r2SCAN+rVV10 predicts that the (110) surface of C₃H₆MnN₄O₄ [Pca2₁] (H-terminated, with H₃O beneath) has a filled surface states above valence top of 0.16 eV and a tensile surface stress averaged over directions of 0.7 N/m.